Task: estimate the rev-vdW-DF2 result for Hf3S2Se2Te2 (space group P3m1) (+3.6% shear strain between [1-100] and [0001]).
Answer: DOS near EF (about ±0.2 eV) 0.242 states/eV per atom, E_strain 1.049 meV/atom and τ_shear 0.344 GPa

Task: estimate the mBEEF result for S₂Se₄Ta₂V (space group P3m1, no. 156) (remark: doubtful: it includes the strain energy of another functional's geometry).
Answer: formation energy per atom -0.77 eV/atom

Task: estimate the PET-OMAD-S (machine-learned potential) result for CdSe₃TeZn₃ (space group R3m, no. 160).
Answer: formation energy per atom -0.56 eV/atom

Task: estimate the r2SCAN meta-GGA result for BaGaMnPd (space group R3m, no. 160).
Answer: compression modulus 49 GPa

Task: estimate the r2SCAN+D3(BJ) result for thiourea (CH₄N₂S) phase VI (space group Pnma, no. 62).
Answer: mean atomic volume 10.4 A^3/atom

Task: estimate the DFT-LDA result for AlAsPSc (space group I4₁md, no. 109).
Answer: calculated band gap 0.00 eV

Q: What does r2SCAN+D3(BJ) give for hcp Ar (space group P63/mmc) (remark: doubtful)?
A: The harmonic average of the effective mass of holes over crystal directions is 3.018 m_e.

Task: estimate the N12 result for Co₃Mo₄Ni₃ (space group P3m1, no. 156).
Answer: calculated band gap 0.00 eV

Task: estimate the r2SCAN meta-GGA result for LaLuMgO₄ (space group Aem2, no. 39).
Answer: length of lattice vector a 5.567 Å, b 5.414 Å, cell parameter along the c axis 11.91 Å, theoretical density 7.442 g cm⁻³, avg. NN distance rNN 2.075 Å and minimum first-shell coordination distance d_min of Mg 1.962 Å

Q: What does GGA-PBEsol give for WC-type vanadium carbide?
A: The net magnetization is 0.28 μB per atom.

Q: What does SG4 give for Ag₆CuSn₂ (space group P-62m, no. 189)?
A: The calculated band gap is 0.00 eV.

Q: What does r2SCAN+D3(BJ) give for Bi₄GeSnTe₈ (space group Cm, no. 8) (under uniaxial strain of +1.5% in the [010] direction)?
A: The mean atomic volume is 33.6 A^3/atom.

Q: What does TPSS give for SFMO (space group P4/mmm, no. 123) (remark: doubtful)?
A: The net magnetization is 0.34 μB per atom.
In experiments on Sr2FeMoO6 (double perovskite, I4/m), the saturation moment per atom is 0.3 μB (approximate, low temperature).

Q: What does r2SCAN meta-GGA give for Hf4TiAl3 (space group Fmmm)?
A: The mean atomic volume is 18.9 A^3/atom.

Task: estimate the PET-OMat-S (machine-learned potential) result for LuMn₆Se₈ (space group Fm-3m, no. 225) (remark: not the ground state; without LO-TO splitting).
Answer: highest phonon wavenumber at q = 0 (without LO–TO splitting) 225 cm⁻¹

Q: What does HLE17 give for Co₃NiRh (space group Imm2, no. 44)?
A: The net magnetization is 0.00 μB per atom.

Task: estimate the HSE06 hybrid DFT result for Fe₂Ir₅ (space group Immm, no. 71) (remark: not the ground state).
Answer: calculated band gap 0.00 eV

Q: What does r2SCAN meta-GGA give for Cr₂Mo₈Ta (space group C2/m, no. 12)?
A: The average distance from the Cr site to its 8 nearest neighbors is 2.671 Å.

Q: What does GGA-PBEsol give for IrCo3Al4 (space group P4/mmm)?
A: The DOS near EF (about ±0.2 eV) is 0.466 states/eV per atom, the modulus of rigidity (Hill average) is 119.0 GPa, the Young's modulus (Voigt–Reuss–Hill average) is 299.4 GPa, the elastic constant C11 is 317.2 GPa, the elastic constant C12 is 165.6 GPa and the elastic constant C13 is 136.6 GPa.

Q: What does PBE0 give for lithium perrhenate (space group I4₁cd, no. 110)?
A: The calculated band gap is 6.76 eV.

Q: What does r2SCAN meta-GGA give for delafossite O₂PdRh?
A: The DOS near EF (about ±0.2 eV) is 0.147 states/eV per atom and the mean magnitude of the group velocity on the Fermi surface is 5.769 10⁵ m/s.

Task: estimate the OFR2 result for PtPdNiGa (space group Pmmm).
Answer: formation energy per atom -0.41 eV/atom

Q: What does MS1 give for ordered PbS₀.₁₂₅Se₀.₈₇₅ (space group P-6m2, no. 187) (remark: doubtful: it includes the strain energy of another functional's geometry)?
A: The formation energy per atom is -0.41 eV/atom.

Task: estimate the HSE06 hybrid DFT result for C₈MoSi₃V₄ (space group P3m1, no. 156).
Answer: DOS near EF (about ±0.4 eV) 0.324 states/eV per atom

Q: What does r2SCAN meta-GGA give for C₆Ti₅V (space group C2/m, no. 12)?
A: The mean atomic volume is 9.9 A^3/atom.

Task: estimate the TM result for CrN₂W (space group Cm, no. 8) ((001)-plane biaxial strain: -2.25%, cell clamped out of plane).
Answer: net magnetization 0.00 μB per atom

Task: estimate the rev-vdW-DF2 result for Al₅CoNbRu₅ (space group I-4m2, no. 119).
Answer: DOS near EF (about ±0.4 eV) 0.588 states/eV per atom

Q: What does AK13 give for NaYIn2I6 (space group R3)?
A: The harmonic average of the effective mass of holes over crystal directions is 1.234 m_e.

Q: What does vdW-DF-C09 give for HfS₃TeV (space group P3m1, no. 156)?
A: The DOS near EF (about ±0.2 eV) is 0.437 states/eV per atom, the spin polarisation near the Fermi level is 65.34 % and the highest spin magnetic moment among all atomic sites is 1.165 Bohr magnetons.

Task: estimate the DFT-LDA result for Pt₃SSe₅ (space group P31m, no. 157) (under uniaxial strain of +1.5% in the [11-20] direction) (remark: doubtful: it relaxed to a cell whose proportions differ from the given one's by over 8%).
Answer: mean atomic volume 18.8 A^3/atom

Task: estimate the GGA-PBEsol result for RuPtCoAl3 (space group P4mm) (-3% biaxial strain in the (001) plane).
Answer: length of lattice vector a 2.898 Å, cell parameter along the c axis 8.930 Å, theoretical density 9.657 g cm⁻³, avg. NN distance rNN 2.492 Å, minimum first-shell coordination distance d_min of Co 2.427 Å and largest Co–ligand distance in the first coordination shell 2.924 Å

Q: What does GGA-PBEsol give for Cd₂SSe₂Zn (space group Cmc2₁, no. 36) (under uniaxial strain of -1.2% in the [100] direction)?
A: The calculated minimum vertical band gap is 0.862 eV.